Simulation summary

Mg4Hf4SbAs3 (Amm2) by BLYP (remark: doubtful: it includes the strain energy of another functional's geometry) => alloy formation enthalpy from the I4/mmm parent compounds MgHfSb and MgHfAs 13.96 meV atom⁻¹
Hf2Mg2SbAs (#63) by optB88-vdW (remark: doubtful: it includes the strain energy of another functional's geometry) => alloy formation enthalpy from the I4/mmm parent compounds MgHfSb and MgHfAs 18.53 meV atom⁻¹